Crystal & Symmetry & Case & Method & Remark & Result & lab value \\
\hline
tetragonal AgSb$_2$As & #99 & - & r2SCAN meta-GGA & - & atomic volume 24 Å³/atom & - \\
trigonal Sr$_2$Bi$_2$S$_5$ & #164 & neutral missing S atom & HSE06+D3 & - & change in net magnetic moment per vacancy 0.00 Bohr magnetons & - \\
Sc8PtAu2 & C2/m & - & HSE06 hybrid DFT & - & calculated VBM–CBM gap 0.0 eV & - \\
cubic BiCu$_3$Ni$_4$O$_{12}$ & #204 & (321) face & r2SCAN meta-GGA & - & γ$_{surf}$ 1.3 J/m2 & - \\
hexagonal YMgGa & #189 & - & r2SCAN+rVV10 & - & modulus of rigidity 55 GPa; Young's modulus (Y) 129 GPa & - \\
TaMn3 & P3m1 & - & r2SCAN meta-GGA & - & largest atomic magnetic moment 3.74 Bohr magnetons; μ$_{0M}$ 0.00 T; absolute value of the spin polarization at E$_F$ 0.00 % & - \\
monoclinic CuNbO$_3$ & #12 & - & r2SCAN+U & - & calculated VBM–CBM gap 1.7 eV & band gap 2.0 eV (monoclinic) \\
B20 RuSi & - & temperature: 300 & a constant relaxation time in r2SCAN with spin-orbit coupling & - & Seebeck coefficient α (no doping, 300 K) -112 μV/K & - \\
half-Heusler TiRhSn & - & neutral missing Ti atom & r2SCAN meta-GGA & - & change in net magnetic moment per vacancy -2.31 Bohr magnetons & - \\
BiNbO4 & Pnna & (010) surface & band alignment in G0W0 (on r2SCAN's bands) & about 2.0 eV less on a face of like energy & electron injection barrier from GaAs at the most stable face (G0W0) 2.44 eV & - \\
BaMg15C8 & F-43m & - & r2SCANh & - & calculated VBM–CBM gap 1.4 eV & - \\
NiZr12Sn3O32 & I-42m & - & r2SCAN meta-GGA & - & bulk modulus B$_0$ 225 GPa & - \\